Computed values

a collision-limit estimate on ωB97M-V//PBE0-D3(BJ) predicts that the gas-phase reaction Al(NMe2)(OH)2 → Al(OH)2 + NMe2 (remark: not checked against measurements) has a log₁₀ of the upper-bound high-pressure-limit rate coefficient in s⁻¹ at 200 °C of -23.9, a log₁₀ of the upper-bound high-pressure-limit rate coefficient in s⁻¹ at 300 °C of -16.5 and a log₁₀ of the upper-bound high-pressure-limit rate coefficient in s⁻¹ at 400 °C of -11.2.

a collision-limit estimate on ωB97M-V//PBE0-D3(BJ) gives the gas-phase reaction Ta(SiH3)Cl4 → TaCl4 + SiH3 (remark: not checked against measurements) a log₁₀ of the upper-bound high-pressure-limit rate coefficient in s⁻¹ at 200 °C of -2.0, a log₁₀ of the upper-bound high-pressure-limit rate coefficient in s⁻¹ at 300 °C of 1.4 and a log₁₀ of the upper-bound high-pressure-limit rate coefficient in s⁻¹ at 400 °C of 3.8.

a collision-limit estimate on r²SCAN-D4//PBE0-D3(BJ) predicts that the gas-phase reaction ZrCl(OMe)3 → ZrCl(OMe)2 + OMe (remark: not checked against measurements) has a log₁₀ of the upper-bound high-pressure-limit rate coefficient in s⁻¹ at 200 °C of -29.8, a log₁₀ of the upper-bound high-pressure-limit rate coefficient in s⁻¹ at 300 °C of -21.1 and a log₁₀ of the upper-bound high-pressure-limit rate coefficient in s⁻¹ at 400 °C of -14.9.

a collision-limit estimate on PBE0-D3(BJ) predicts that the gas-phase reaction AlMeF2 → AlF2 + Me (remark: not checked against measurements) has a log₁₀ of the upper-bound high-pressure-limit rate coefficient in s⁻¹ at 200 °C of -19.8, a log₁₀ of the upper-bound high-pressure-limit rate coefficient in s⁻¹ at 300 °C of -13.2 and a log₁₀ of the upper-bound high-pressure-limit rate coefficient in s⁻¹ at 400 °C of -8.6.

a collision-limit estimate on r²SCAN-D4//PBE0-D3(BJ) gives the gas-phase reaction GaCl3(PMe3) → GaCl3 + PMe3 (remark: not checked against measurements) a log₁₀ of the upper-bound high-pressure-limit rate coefficient in s⁻¹ at 200 °C of 1.1, a log₁₀ of the upper-bound high-pressure-limit rate coefficient in s⁻¹ at 300 °C of 4.1 and a log₁₀ of the upper-bound high-pressure-limit rate coefficient in s⁻¹ at 400 °C of 6.2.

a collision-limit estimate on PBE0-D3(BJ) predicts that the gas-phase reaction W(PF3)3 → W(PF3)2 + PF3 (remark: not checked against measurements) has a log₁₀ of the upper-bound high-pressure-limit rate coefficient in s⁻¹ at 200 °C of -10.2, a log₁₀ of the upper-bound high-pressure-limit rate coefficient in s⁻¹ at 300 °C of -4.7 and a log₁₀ of the upper-bound high-pressure-limit rate coefficient in s⁻¹ at 400 °C of -0.8.

a collision-limit estimate on r²SCAN-D4//PBE0-D3(BJ) predicts that the gas-phase reaction [AlI3]2 → 2 AlI3 (remark: not checked against measurements) has a log₁₀ of the upper-bound high-pressure-limit rate coefficient in s⁻¹ at 200 °C of 8.2, a log₁₀ of the upper-bound high-pressure-limit rate coefficient in s⁻¹ at 300 °C of 10.1 and a log₁₀ of the upper-bound high-pressure-limit rate coefficient in s⁻¹ at 400 °C of 11.5.

a collision-limit estimate on ωB97M-V//PBE0-D3(BJ) gives the gas-phase reaction Fe(OAc)3 → Fe(OAc)2 + OAc (remark: not checked against measurements) a log₁₀ of the upper-bound high-pressure-limit rate coefficient in s⁻¹ at 200 °C of -10.9, a log₁₀ of the upper-bound high-pressure-limit rate coefficient in s⁻¹ at 300 °C of -5.6 and a log₁₀ of the upper-bound high-pressure-limit rate coefficient in s⁻¹ at 400 °C of -1.9.

a collision-limit estimate on r²SCAN-D4//PBE0-D3(BJ) predicts that the gas-phase reaction SiH(NMe2)3 → Si(NMe2)3 + H (remark: not checked against measurements) has a log₁₀ of the upper-bound high-pressure-limit rate coefficient in s⁻¹ at 200 °C of -23.6, a log₁₀ of the upper-bound high-pressure-limit rate coefficient in s⁻¹ at 300 °C of -16.4 and a log₁₀ of the upper-bound high-pressure-limit rate coefficient in s⁻¹ at 400 °C of -11.4.

a collision-limit estimate on CCSD(T)//PBE0-D3(BJ) predicts that the gas-phase reaction BH3(thf) → BH3 + THF (thf: tetrahydrofuran) (remark: not checked against measurements) has a log₁₀ of the upper-bound high-pressure-limit rate coefficient in s⁻¹ at 200 °C of 8.3, a log₁₀ of the upper-bound high-pressure-limit rate coefficient in s⁻¹ at 300 °C of 9.9 and a log₁₀ of the upper-bound high-pressure-limit rate coefficient in s⁻¹ at 400 °C of 11.0.

a collision-limit estimate on r²SCAN-D4//PBE0-D3(BJ) gives the gas-phase reaction SH2 → SH + H (remark: not checked against measurements) a log₁₀ of the upper-bound high-pressure-limit rate coefficient in s⁻¹ at 200 °C of -25.0, a log₁₀ of the upper-bound high-pressure-limit rate coefficient in s⁻¹ at 300 °C of -17.8 and a log₁₀ of the upper-bound high-pressure-limit rate coefficient in s⁻¹ at 400 °C of -12.7.

a collision-limit estimate on r²SCAN-D4//PBE0-D3(BJ) gives the gas-phase reaction ZrCl3(NiPr2) → ZrCl3 + NiPr2 (remark: not checked against measurements) a log₁₀ of the upper-bound high-pressure-limit rate coefficient in s⁻¹ at 200 °C of -20.1, a log₁₀ of the upper-bound high-pressure-limit rate coefficient in s⁻¹ at 300 °C of -13.1 and a log₁₀ of the upper-bound high-pressure-limit rate coefficient in s⁻¹ at 400 °C of -8.2.

a collision-limit estimate on r²SCAN-D4//PBE0-D3(BJ) predicts that the gas-phase reaction TiCl → Ti + Cl (remark: not checked against measurements; a ground state's spin is unsure) has a log₁₀ of the upper-bound high-pressure-limit rate coefficient in s⁻¹ at 200 °C of -39.5, a log₁₀ of the upper-bound high-pressure-limit rate coefficient in s⁻¹ at 300 °C of -30.1 and a log₁₀ of the upper-bound high-pressure-limit rate coefficient in s⁻¹ at 400 °C of -23.4.

a collision-limit estimate on PBE0-D3(BJ) gives the gas-phase reaction InHEt2 → InEt2 + H (remark: not checked against measurements) a log₁₀ of the upper-bound high-pressure-limit rate coefficient in s⁻¹ at 200 °C of -14.4, a log₁₀ of the upper-bound high-pressure-limit rate coefficient in s⁻¹ at 300 °C of -9.0 and a log₁₀ of the upper-bound high-pressure-limit rate coefficient in s⁻¹ at 400 °C of -5.2.

a collision-limit estimate on CCSD(T)//PBE0-D3(BJ) gives the gas-phase reaction TaCl4(hfac) → TaCl4 + hfac (hfac: hexafluoroacetylacetonato) (remark: not checked against measurements) a log₁₀ of the upper-bound high-pressure-limit rate coefficient in s⁻¹ at 200 °C of -23.3, a log₁₀ of the upper-bound high-pressure-limit rate coefficient in s⁻¹ at 300 °C of -15.5 and a log₁₀ of the upper-bound high-pressure-limit rate coefficient in s⁻¹ at 400 °C of -10.0.

a collision-limit estimate on r²SCAN-D4//PBE0-D3(BJ) predicts that the gas-phase reaction AlHEt2 → AlHEt + Et (remark: not checked against measurements) has a log₁₀ of the upper-bound high-pressure-limit rate coefficient in s⁻¹ at 200 °C of -12.3, a log₁₀ of the upper-bound high-pressure-limit rate coefficient in s⁻¹ at 300 °C of -6.7 and a log₁₀ of the upper-bound high-pressure-limit rate coefficient in s⁻¹ at 400 °C of -2.8.

a collision-limit estimate on ωB97M(2)//PBE0-D3(BJ) predicts that the gas-phase reaction AlMeCl2(OMe2) → AlMeCl2 + Me2O (remark: not checked against measurements) has a log₁₀ of the upper-bound high-pressure-limit rate coefficient in s⁻¹ at 200 °C of 5.2, a log₁₀ of the upper-bound high-pressure-limit rate coefficient in s⁻¹ at 300 °C of 7.4 and a log₁₀ of the upper-bound high-pressure-limit rate coefficient in s⁻¹ at 400 °C of 8.9.

a collision-limit estimate on ωB97M-V//PBE0-D3(BJ) predicts that the gas-phase reaction Zr(NMe2)3(OMe) → Zr(NMe2)3 + OMe (remark: not checked against measurements) has a log₁₀ of the upper-bound high-pressure-limit rate coefficient in s⁻¹ at 200 °C of -34.8, a log₁₀ of the upper-bound high-pressure-limit rate coefficient in s⁻¹ at 300 °C of -25.4 and a log₁₀ of the upper-bound high-pressure-limit rate coefficient in s⁻¹ at 400 °C of -18.9.

a collision-limit estimate on PBE0-D3(BJ) predicts that the gas-phase reaction [Ca(Me-amd)2]2 → 2 Ca(Me-amd)2 (Me-amd: N,N'-dimethylacetamidinato) (remark: not checked against measurements) has a log₁₀ of the upper-bound high-pressure-limit rate coefficient in s⁻¹ at 200 °C of -0.1, a log₁₀ of the upper-bound high-pressure-limit rate coefficient in s⁻¹ at 300 °C of 3.3 and a log₁₀ of the upper-bound high-pressure-limit rate coefficient in s⁻¹ at 400 °C of 5.7.

a collision-limit estimate on CCSD(T)//PBE0-D3(BJ) gives the gas-phase reaction TeMe(hmds) → TeMe + hmds (hmds: bis(trimethylsilyl)amido) (remark: not checked against measurements; spin-orbit coupling is treated only roughly) a log₁₀ of the upper-bound high-pressure-limit rate coefficient in s⁻¹ at 200 °C of -7.4, a log₁₀ of the upper-bound high-pressure-limit rate coefficient in s⁻¹ at 300 °C of -2.6 and a log₁₀ of the upper-bound high-pressure-limit rate coefficient in s⁻¹ at 400 °C of 0.7.

a collision-limit estimate on PBE0-D3(BJ) predicts that the gas-phase reaction MoEt4 → MoEt3 + Et (remark: not checked against measurements) has a log₁₀ of the upper-bound high-pressure-limit rate coefficient in s⁻¹ at 200 °C of -5.9, a log₁₀ of the upper-bound high-pressure-limit rate coefficient in s⁻¹ at 300 °C of -1.3 and a log₁₀ of the upper-bound high-pressure-limit rate coefficient in s⁻¹ at 400 °C of 1.9.

a collision-limit estimate on ωB97M(2)//PBE0-D3(BJ) predicts that the gas-phase reaction Se(tBu)2 → Se(tBu) + tBu (remark: not checked against measurements) has a log₁₀ of the upper-bound high-pressure-limit rate coefficient in s⁻¹ at 200 °C of -6.5, a log₁₀ of the upper-bound high-pressure-limit rate coefficient in s⁻¹ at 300 °C of -1.8 and a log₁₀ of the upper-bound high-pressure-limit rate coefficient in s⁻¹ at 400 °C of 1.5.

a collision-limit estimate on ωB97M-V//PBE0-D3(BJ) predicts that the gas-phase reaction BiH2Br → BiH2 + Br (remark: not checked against measurements) has a log₁₀ of the upper-bound high-pressure-limit rate coefficient in s⁻¹ at 200 °C of -10.5, a log₁₀ of the upper-bound high-pressure-limit rate coefficient in s⁻¹ at 300 °C of -5.9 and a log₁₀ of the upper-bound high-pressure-limit rate coefficient in s⁻¹ at 400 °C of -2.7.

a collision-limit estimate on PBE0-D3(BJ) predicts that the gas-phase reaction TeHPh → TeH + Ph (remark: not checked against measurements; spin-orbit coupling is treated only roughly) has a log₁₀ of the upper-bound high-pressure-limit rate coefficient in s⁻¹ at 200 °C of -11.3, a log₁₀ of the upper-bound high-pressure-limit rate coefficient in s⁻¹ at 300 °C of -6.3 and a log₁₀ of the upper-bound high-pressure-limit rate coefficient in s⁻¹ at 400 °C of -2.8.